DFT results

Crystal	Space group	System	Functional	Remark	Result
hexagonal Ru	P6_3/mmc	[1-100]-oriented open step edge on the (0001) face, unreconstructed, one layer high, from the vicinal (1 1 -2 11) surface with terraces 7.4 Å wide, mean of two alternating steps, mean over the Ru atoms with 8 neighbours within 3.15 Å	DFT-PBEsol	-	z − z_bulk (z along the outward normal of the vicinal surface) -0.11 Å; mean bond strain with respect to the bulk crystal -1.9 %; εd − EF (occupied states only) -2.70 eV
cubic Rh	Fm-3m	[11-2]-oriented open step edge on the (111) face, unreconstructed, one layer high, from the vicinal (465) surface with terraces 13.3 Å wide, for the Rh atom with 11 neighbours within 3.20 Å	DFT-PBEsol	-	z − z_bulk (z along the outward normal of the vicinal surface) 0.03 Å; mean bond strain with respect to the bulk crystal -0.2 %; εd − EF (occupied states only) -2.93 eV
cubic RuAl	Pm-3m	[1-10] step on the (110) surface, unreconstructed, one layer high, from the vicinal (4 4 -1) surface with terraces 11.9 Å wide, lowest-energy edge termination in PBEsol at midway chemical potentials, whose least coordinated atom is Al with 7 neighbours, with 0.5 more Al atoms per period than the crystal and its terraces would have, for the Ru atom with 11 neighbours within 3.09 Å	DFT-PBEsol	-	z − z_bulk (z along the outward normal of the vicinal surface) 0.05 Å; mean bond strain with respect to the bulk crystal 0.3 %; εd − EF (occupied states only) -1.92 eV
MoSi2	-	[1-10] step on the (110) surface, C11b structure, unreconstructed, one layer high, from the vicinal (1 1 -1) surface with terraces 7.8 Å wide, third lowest-energy edge termination in PBEsol at midway chemical potentials, whose least coordinated atom is Mo with 5 neighbours, with 1 fewer Si atom per period than the crystal and its terraces would have, for the Mo atom with 8 neighbours within 3.13 Å	DFT-PBEsol	-	z − z_bulk (z along the outward normal of the vicinal surface) -0.09 Å; mean bond strain with respect to the bulk crystal -1.1 %; εd − EF (occupied states only) -2.32 eV
cubic Mo	Im-3m	[1-10] step on the (110) surface, unreconstructed, one layer high, from the vicinal (3 3 -2) surface with terraces 4.7 Å wide, for the Mo atom with 9 neighbours within 3.25 Å	DFT-PBEsol	-	z − z_bulk (z along the outward normal of the vicinal surface) -0.14 Å; mean bond strain with respect to the bulk crystal -2.6 %; εd − EF (occupied states only) -2.42 eV
NiSi2	-	type A step (close-packed edge, {100}-type riser) between (111) terraces, fluorite structure, unreconstructed, terrace ending in a whole Si-Ni-Si layer, one layer high, from the vicinal (113) surface with terraces 5.5 Å wide, second lowest-energy edge termination in PBEsol at midway chemical potentials, whose least coordinated atom is Si with 5 neighbours, with 1 more Si atom per period than the crystal and its terraces would have, for the Si atom with 8 neighbours within 2.80 Å	DFT-PBEsol	-	z − z_bulk (z along the outward normal of the vicinal surface) 0.07 Å; mean bond strain with respect to the bulk crystal 0.8 %
cubic NiAl	Pm-3m	[001] step on the (110) surface, unreconstructed, one layer high, from the vicinal (320) surface with terraces 10.1 Å wide, lowest-energy edge termination in PBEsol at midway chemical potentials, whose least coordinated atom is Al with 8 neighbours, with 0.5 more Al atoms per period than the crystal and its terraces would have, for the Al atom with 11 neighbours within 2.98 Å	DFT-PBEsol	-	z − z_bulk (z along the outward normal of the vicinal surface) 0.13 Å; mean bond strain with respect to the bulk crystal 1.1 %
ZrC	Fm-3m	(211) surface, 15.4 Å slab, relaxed in the 1×1 cell, a cut that shares one atomic plane's atoms between the two sides, with C outermost on one side and Zr on the other, on the side cut with Zr outermost, for the Zr atom 1.83 Å below the outermost atom	DFT-r2SCAN	may depend on the slab's thickness; a molecule has left the face, so the crystal has begun to decompose; r2SCAN probably overstates the clean faces' magnetism	z − z_bulk (z along the outward surface normal) -0.08 Å; lateral displacement relative to the bulk-terminated position 0.07 Å; net Bader charge 1.82 e; shortest Zr-C interatomic distance 2.217 Å; local magnetic moment 0.10 μ_B